DFT results

When an O atom (bonded to 1 In, 1 Ga and 2 Zn; 3.98 Å from the defect) at interstitial H (charge +1; as a hydroxyl; nearest metals Zn at 2.3 Å, Ga at 2.4 Å, Zn at 2.8 Å, Zn at 2.9 Å and Zn at 3.1 Å) in low-density amorphous InGaZnO₄ (5.53 g/cm³) is calculated with DFT (r2SCAN) (remark: such values missed their lab check; a learned potential made the glass; the sign means little, as η is near 1), the ¹⁷O quadrupolar coupling constant C_Q is -2.52 MHz and the asymmetry ηQ of the quadrupole coupling tensor is 0.90.